Computed values

At the GGA-PBEsol level, a SnS-type SnGeSeTe monolayer with Ge and Se on top and Sn and Te on the bottom (without the polar distortion, lattice held at that of the polar form) (remark: not checked against measurements; the gap closes away from the polar form, so it's sensitive to the k-mesh) shows a relative energy (polar phase set to zero) of 183.54 meV per 4-atom cell.

According to DFT-LDA, monolayer PbTe in the SnS structure (without the polar distortion, at its own equilibrium lattice) (remark: not checked against measurements; it has no polar well) has a relative energy (polar phase set to zero) of 0.00 meV per 4-atom cell.

According to GGA-PBEsol, Janus monolayer PbGeTe2 of SnS type with Ge–Te in the top sublayer and Pb–Te in the bottom sublayer (diagonally polarized form, fully relaxed) (remark: not checked against measurements) has a relative energy (polar phase set to zero) of 9.38 meV per 4-atom cell.

According to r2SCAN+rVV10, Janus monolayer SiGeSe2 of SnS type with Si–Se in the top sublayer and Ge–Se in the bottom sublayer (diagonally polarized form, fully relaxed) (remark: not checked against measurements; the gap closes away from the polar form, so it's sensitive to the k-mesh) has a relative energy (polar phase set to zero) of 131.67 meV per 4-atom cell.

At the DFT-LDA level, an SnS-type monolayer of Ge2STe (Ge and S above, Ge and Te below) (without the polar distortion, lattice held at that of the polar form) (remark: not checked against measurements; the gap closes away from the polar form, so it's sensitive to the k-mesh) shows a relative energy (polar phase set to zero) of 145.75 meV per 4-atom cell.